First-principles data

* low-density amorphous structure of InGaZnO4 at 4.75 grams per cubic centimetre, O atom (bonded to 1 Ga and 2 Zn at 1.80 to 2.11 Å), quenched, defect-free, sample ID 8: LAK on r2SCAN geometries (remark: such values missed their lab check; a learned potential made the glass) quadrupole coupling C_Q of ¹⁷O 4.30 MHz